Simulation summary

Task: estimate the HSE06-D3(BJ) on r2SCAN+rVV10 geometries result for an eclipsed parallel GaS bilayer (AbbA AbbA stacking) (out-of-plane pressure of 1 GPa, stacking labeled bottom to top, anions in uppercase) (remark: not checked against measurements; sensitive to the layer spacing, which this method didn't relax).
Answer: ΔH vs. AbbA BccB stacking (energy at zero pressure) 130.18 meV per unit cell